formula & symmetry & system & functional & result \\
\hline
CHfN4Ti4 & #160 & (0001)-plane biaxial strain: -2.25% & PET-OMAD-S (machine-learned potential) & total energy per atom referenced to zero strain 14.53 meV atom⁻¹; average of the two in-plane principal stresses (tension taken as positive) -10.93 GPa \\
wurtzite AlN & - & under uniaxial strain of -0.75% in the [11-20] direction & PBE & total energy per atom referenced to zero strain 0.616 meV atom⁻¹; tension-positive uniaxial stress -2.394 GPa \\
CHf2N3Ti2 & #160 & +2% (0001) biaxial strain, out-of-plane dimension fixed & PET-OMat-S (machine-learned potential) & total energy per atom referenced to zero strain 15.54 meV atom⁻¹; average of the two in-plane principal stresses (tension taken as positive) 10.96 GPa \\
AlI2Ti5 & #139 & -3% strain along the [001] axis, no transverse cell relaxation & PBE+D3(BJ) & total energy per atom referenced to zero strain 4.299 meV atom⁻¹; tension-positive uniaxial stress -1.986 GPa \\